* orthorhombic TaCuGe (space group #62), (0 0 1) surface plane, 11.1 Å thick layer: PET-OMAD-S (machine-learned potential) surface energy γ 1.99 J/m^2
* rhombohedral Ga2SnI6 (space group #146), isolated sheet, 1L: r²SCAN+D3(BJ) electron affinity (EA) 3.56 eV